compound  symmetry  case  theory  result
RuNiSrGe2  No. 119  +1.6% (100) biaxial strain  HSE06 hybrid DFT  electronic density of states near the Fermi level (within about 0.2 eV) 0.214 states/eV per atom
Co7Ge  No. 25  -  MACE-MPA-0 (machine-learned potential)  G_Hill 75.46 GPa; E_VRH 199.6 GPa; Poisson's ratio νH in the Hill approximation 0.323; longitudinal wave velocity of the polycrystalline aggregate 5.651 km s⁻¹; vt (polycrystal) 2.891 km s⁻¹; Debye characteristic temperature from elastic data 431.6 K
AlGa2N2Sb  No. 156  -  PET-MAD-S 1.6 (machine-learned potential)  formation enthalpy -0.49 eV per atom
Cu5AgNi2  No. 12  -  PET-OMat-S (machine-learned potential)  formation enthalpy 0.07 eV per atom